Simulation summary

r2SCAN+rVV10 predicts that Sr2LaSe3 in P-3m1 has a visible light transmission (VLT) through a 10 nm film of 85 %, a width of the photon-energy range with hyperbolic dispersion of 0.48 eV and a mean imaginary part of the interband dielectric function from 800 to 2500 nm of 4.6. r²SCAN gives monoclinic AgPd4Sb in #12 a Pd 4d PDOS per atom integrated over occupied states of 9.4, a mean energy of the filled palladium 4d states measured from the Fermi level of -2.64 eV, an Ag 4d PDOS per atom integrated over occupied states of 9.8, a mean energy of the filled silver 4d states measured from the Fermi level of -4.73 eV, a Sb 5s PDOS per atom integrated over occupied states of 1.6 and a mean energy of the filled antimony 5s states measured from the Fermi level of -10.15 eV. r2SCAN shifted to the HSE06 gap + SOC gives orthorhombic AtH2La in #59 a computed optical absorption onset relative to E_g of 0.50 eV, a direct optical absorption onset E_onset at 10 μm⁻¹ of 2.79 eV, a linear absorption coefficient (direct transitions, 589 nm) of 0.00 per μm and a maximum theoretical PV efficiency for a 0.5-micrometer-thick absorber (direct absorption only) of 9.0 %. r²SCAN gives monoclinic Cd2Fr2S3 in #12 a r2SCAN band gap before spin-orbit correction of 1.73 eV.